Simulation summary

1. Sm2Ti2O5S2 [I4/mmm], F on O's site, site 8g at 0 0.5 0.1, in the growth that favours it most: r2SCAN with HSE06 band edges (remark: further charges may be stable) formation energy with Fermi level in mid gap -0.33 eV
2. BaZnPF (100) surface [P4/nmm], BaZnPF-terminated, with BaZnPF beneath, from the bulk band edges: HSE electron affinity 2.60 eV
3. SrFeF₅ (001) surface [P2₁/c], F-terminated, with F and F beneath, from the bulk band edges: r2SCAN+U electron affinity 4.73 eV
4. double perovskite Ba₂YSbO₆ [Fm3̄m], magnesium substituting for yttrium, in the growth that favours it most: r2SCAN with HSE06 band edges formation energy with Fermi level in mid gap -1.04 eV
5. BaCa₂Te₃ (101̄1) surface [P3̄m1], terminated by a half layer of Te, with Ca, Te and Ba beneath: r2SCAN+rVV10 tensile surface stress averaged over directions 0.1 N/m
6. SrCu₃Sn₄O₁₂ [Im3̄]: r²SCAN theoretical least direct gap 1.68 eV, theoretical band gap with spin-orbit coupling 1.68 eV
7. AsTeS₂ (010) surface [P1], S-terminated, with AsTe beneath, from the bulk band edges: r2SCAN+rVV10 electron affinity 4.24 eV
8. Li₈N₂Se [I4₁md], selenium-site vacancy: r2SCAN with HSE06 band edges (remark: further charges may be stable) transition level above valence band (+2/+1) 0.98 eV, transition level below conduction band (+2/+1) 2.02 eV, transition level above valence band (+1/0) 1.63 eV, transition level below conduction band (+1/0) 1.37 eV
9. low quartz (SiO₂), pair made of carbon substituting for silicon and nitrogen substituting for oxygen: HSE transition level above valence band (0/-1) 3.96 eV, transition level below conduction band (0/-1) 3.83 eV
10. K₃Co₂F₇ (100) surface [C2], F-terminated, with K beneath: r2SCAN+U surface energy 0.23 J/m²
11. Bi₃In₅S₁₂ [C2/m], indium-site vacancy, site 2c at 0 0 0.5, in the growth that favours it most: r2SCAN with HSE06 band edges (remark: further charges may be stable) formation energy with Fermi level at valence band top (charge +1) 1.30 eV, formation energy with Fermi level at valence band top (charge 0) 2.61 eV, formation energy with Fermi level at valence band top (charge -1) 3.01 eV, formation energy with Fermi level at valence band top (charge -3) 4.04 eV
12. Ba₂GaTaO₆ [Fm3̄m], neutral oxygen-site vacancy, O-rich: r²SCAN unrelaxed formation energy 6.47 eV, change of net moment 0.0 μB